Calculated properties

The (111) surface of Na2Te [Fm-3m] (8.2 Å film) was studied in MACE-MPA-0 (machine-learned potential), where its surface energy equals 0.21 J/m².

Within GGA-PBE, an Al$_{Si}$ center (next to 4 Si and 4 Ti) in Ti$_3$WSi$_8$ [Pm] (on 1 of 32 sublattice sites) is found to have a density of states within about 0.4 eV of the Fermi level of 0.404 states/eV per atom.

Within PET-MAD-S 1.6 (machine-learned potential), Ga13C2 [R-3m] is found to have a bulk modulus of 70 GPa.

Within GGA-PBE, TiVSi$_4$(010) surface [Amm2] (3.5 Å thin film) is found to have a mean distance to the nearest neighbour of 2.449 Å, a distance between the film's outermost nuclei of 2.986 Å and a shortest distance between two atoms of 2.367 Å.

Within PET-OMat-S (machine-learned potential), CoNiP2 [Pmma] is found to have a bulk modulus of 176 GPa.

TiNbAlC [P6$_3$mc] was studied in GGA-PBE (remark: without LO-TO splitting), where its highest zone-center phonon equals 637 cm⁻¹.

Within GGA-PBE, HfTi$_3$(110) surface [Pmmm] (4.9 Å thin film) is found to have a density of states within about 0.2 eV of the Fermi level of 1.793 states/eV per atom.

A neutral Te$_{Se}$ center in a sheet of BiSbSeTe$_2$ (cell size N$_{atoms}$ = 35) was studied in GGA-PBE (remark: doubtful), where its ionization energy equals 5.19 eV.

The (11-20) surface of AlGaP2 [P3m1] (7.8 Å film) was studied in GGA-PBE, where its surface energy equals 0.72 J/m².

RbLi₄La(112̄0) [#191] (slab thickness = 7.8 Å) was studied in AM05, where its theoretical band gap equals 0.00 eV.

Within PET-OMat-S+D3(BJ) (machine-learned potential), InAl$_2$P$_3$(11$\bar{2}$0) surface [P3m1] (4.0 Å thin film) is found to have a surface energy of 0.83 J/m².

Mg$_3$ZnTe$_4$ [P6$_3$mc] was studied in GGA-PBE, where its density equals 4.051 g/cm³, its mean distance to the nearest neighbour equals 2.732 Å, its lattice constant a equals 9.093 Å, its lattice constant c equals 7.428 Å, its mean distance from Mg to its 4 nearest neighbours equals 2.816 Å and its mean distance from Zn to its 4 nearest neighbours equals 2.695 Å.

LaZnSbO(100) surface [P4/nmm] (4.2 Å thin film) was studied in r²SCAN, where its ionization energy equals 3.68 eV.

Within HSE06@PBE, a sheet of Bi3SbTe6 [Cm] (2 layers) is found to have an electron affinity of 4.23 eV.

Within r²SCAN, zinc-blende GaN(110) surface (4.8 Å thin film) (remark: doubtful: it includes the strain energy of another functional's geometry) is found to have a surface energy of 2.06 J/m².

Within GGA-PBEsol, a neutral V$_{Sb}$ center in Ni$_2$Zn$_2$SbAs [P4mm] (24-atom cell, μ$_i$ = μ$_i$(pure element)) is found to have a formation energy of 1.70 eV.

Within rev-vdW-DF2, a neutral S$_{W}$ center in 2H-WS$_2$ (cell size N$_{atoms}$ = 24) is found to have a theoretical widest gap near the Fermi level of 0.334 eV and a theoretical gap between filled and empty levels of 0.151 eV. Measurements on undoped WS2 (2H, P63/mmc) find a band gap of 1.3 eV (bulk).

Ga$_2$GeSiO$_7$ [Cm] was studied in GGA-PBEsol, where its lattice constant a equals 6.161 Å, its lattice constant b equals 8.247 Å, its lattice constant c equals 4.842 Å, its density equals 4.896 g/cm³, its mean distance to the nearest neighbour equals 1.733 Å and its β of the conventional cell equals 103.8 °.

A Si$_{Al}$ center (site 3 of 4) in Ti$_2$WAl$_9$ [P4/mmm] (on 1 of 18 sublattice sites) was studied in GGA-PBEsol, where its density of states within about 0.4 eV of the Fermi level equals 0.611 states/eV per atom.

The (110) surface of WMoSi4 [Cmme] (7.8 Å film) was studied in GGA-PBEsol, where its surface energy equals 2.80 J/m².

Within GGA-PBE, SnHf$_3$O$_8$ [P3m1] is found to have a volume of 29.8 Å³ per atom.

Al$_3$PAs$_2$(100) surface [I$\bar{4}$m2] (8.0 Å thin film) was studied in r²SCAN, where its mean distance to the nearest neighbour equals 2.383 Å, its distance between the film's outermost nuclei equals 6.449 Å and its shortest distance between two atoms equals 2.331 Å.

Within GGA-PBE, GeSi3 [P2/m] is found to have a mean distance from Ge to its 4 nearest neighbours of 2.425 Å.

Within r²SCAN, the (001) surface of cotunnite HfO2 [Pnma] (9.8 Å film) is found to have a surface energy of 1.23 J/m².

Within GGA-PBEsol, Ga$_2$AlAs$_2$Sb(11$\bar{2}$0) surface [P3m1] (8.2 Å thin film) is found to have an ionization energy of 4.91 eV.

A neutral Ta$_{Nb}$ center in TaNbCN [R3m] (28-atom cell, μ$_i$ = μ$_i$(pure element)) was studied in GGA-PBE, where its formation energy equals 0.11 eV.

Within PBE0, rock-salt InN [Fm-3m] is found to have a theoretical band gap of 1.42 eV. Experiment gives InN (wurtzite, P63mc) a band gap of 0.7 eV (298 K, approximate).

CuSbS$_2$ [Pnma] was studied in r²SCAN, where its formation energy equals -0.34 eV per atom. As measured, it has a formation enthalpy of -119 kJ/mol (298 K, EMF).

P substituting for O (next to 4 Mg and 2 Zn) in Mg5ZnO6 [C2/m] (1 in 12) was studied in LDA, where its theoretical widest gap near the Fermi level equals 1.717 eV and its theoretical gap between filled and empty levels equals 0.000 eV.

Within r²SCAN, a neutral P$_{i}$ center in Al$_3$GaP$_4$ [P$\bar{4}$3m] (32-atom cell, μ$_i$ = μ$_i$(pure element)) (remark: doubtful: it includes the strain energy of another functional's geometry) is found to have a formation energy of 3.54 eV.

Within GGA-PBEsol, the (100) surface of theta-Al2O3 [C2/m] (17.4 Å film) (remark: doubtful: it includes the strain energy of another functional's geometry) is found to have a surface energy of 0.79 J/m². As measured, Al2O3 (phase not stated) has a mean surface energy of 0.905 J/m² (face).

A two-dimensional crystal of Pb$_2$Sn$_2$S$_3$Se$_3$ [C2/m] (2-layer) was studied in LDA (remark: doubtful: the average over energy may be far from the value at the Fermi level itself, and can even change the other way), where its density of states within about 0.2 eV of the Fermi level equals 0.521 states/eV per atom.